First-principles data

| Formula | Symmetry | Case | Theory | Index of refraction of the film at 225 nm | Imaginary part of the film's refractive index at 225 nm |
|---|---|---|---|---|---|
| MgV<sub>2</sub>O<sub>6</sub> | P-1 | gap: HSE06, wavelength: 225, period: 91, width: 27, height: 136 | r2SCAN+U with the gap of HSE06, with independent particles | 2.74 | 1.24 |